Calculated properties

- surface reaction CH3CH_ads → CH3_ads + CH_ads on NiSi2(111), Si termination: rev-vdW-DF2 (remark: not checked against measurements) reaction energy (each species adsorbed separately) -0.05 eV